Q: What does DFT-r2SCAN give for La$_2$GdLuO$_6$ [P2$_1$/c] (remark: the magnetic order is undecided)?
A: The net magnetization is 0.70 μ_B/atom.

Q: What does DFT-r2SCAN give for D03 LaMg$_3$?
A: The net magnetization is 0.00 μ_B/atom.

Task: estimate the DFT-r2SCAN result for Ca$_2$Ni$_2$Al [C2/c].
Answer: net magnetization 0.00 μ_B/atom

Task: estimate the DFT-r2SCAN result for SmRu$_2$Al$_2$B [P4/mmm] (remark: 4f moments left out).
Answer: net magnetization 0.00 μ_B/atom

Q: What does r2SCAN+rVV10 give for Hg$_2$GeO$_4$ [C2/c]?
A: The net magnetization is 0.00 μ_B/atom.

Task: estimate the DFT-r2SCAN result for Sr3AlP3 [Pnma].
Answer: net magnetization 0.00 μ_B/atom

Task: estimate the DFT-r2SCAN result for NaLuO$_2$ [R$\bar{3}$m].
Answer: net magnetization 0.00 μ_B/atom

Task: estimate the r2SCAN+rVV10 result for CuAlCl$_4$ [I$\bar{4}$].
Answer: net magnetization 0.00 μ_B/atom

Task: estimate the r2SCAN+rVV10 result for Ni$_3$AgGe [P$\bar{3}$] (remark: the magnetic order is undecided).
Answer: net magnetization 0.03 μ_B/atom

Q: What does r2SCAN+rVV10 give for CaSiSe$_3$ [P2$_1$/c]?
A: The net magnetization is 0.00 μ_B/atom.

Task: estimate the HSE06+D3 result for HfBrCl [P$\bar{3}$m1].
Answer: net magnetization 0.00 μ_B/atom

Task: estimate the DFT-r2SCAN result for ω-Hf.
Answer: net magnetization 0.00 μ_B/atom